Computed values

| crystal | symmetry | system | functional | remark | result | lab value |
|---|---|---|---|---|---|---|
| STaTe | I-4m2 | neutral Ta vacancy defect, calculated in a cell of 24 atoms | PBEsol | - | electronic DOS in a window of about ±0.4 eV centered on the Fermi energy 0.510 states/eV per atom | - |
| AlNi | Pmmn | (001)-oriented surface, 10.2 Å thick | PBE | - | surface energy per unit area 1.2 J m⁻² | - |
| HgPb4Pt | I422 | - | PBE | - | average volume per atom 27 Å3/atom | - |
| CHf4P4 | I4/mmm | - | PET-OMat-S+D3(BJ) (machine-learned potential) | - | average volume per atom 23 Å3/atom | - |
| tetragonal γ-AlLiO2 | - | Sn-for-Al substitution, site fraction 1/8 | PBEsol | - | substitutional energy 5.8 eV | - |
| L12 MnNi3 | - | - | PBE | - | net magnetic moment μ 1.2 μB/atom | saturation moment per atom = 1.015 μB (ordered, annealed 3 weeks at 470 C, extrapolated to infinite field and 0 K, specific magnetization) |
| Pt3CuAl4 | R3 | Au substituting for Cu, 1 in 4 | r²SCAN | - | unit-cell edge length a 6.875 Å; lattice parameter c 8.455 Å; average of the 7 shortest interatomic distances from the doping site 2.655 Å; relative change in mean atomic volume 1.141 % | - |
| BrSW | F-43m | - | PBE | - | VRH Poisson's ratio 0.246; longitudinal acoustic velocity (polycrystalline average) 3.689 km/s; S-wave velocity of the polycrystalline material 2.142 km/s; Debye temperature (elastic) 255.8 K | - |
| HfO4Ti | Pmn21 | (100)-oriented surface, 7.8 Å thick | PBEsol | - | surface energy per unit area 0.5 J m⁻² | - |
| O8SiSnZr2 | I-4m2 | (100)-oriented surface, 3.4 Å thick | HSE06@PBE | - | calculated bandgap energy 4.1 eV | - |
| Mg4Ni3 | C2/m | (001)-oriented surface, 5.3 Å thick | PBEsol | - | surface energy per unit area 1.3 J m⁻² | - |
| brookite O2Ti | - | (010)-oriented surface, 13.8 Å thick | PBEsol+U | doubtful: it includes the strain energy of another functional's geometry | surface energy per unit area 1.3 J m⁻² | O2Ti (brookite, Pbca): mean surface energy = 1 J/m² (calorimetry) |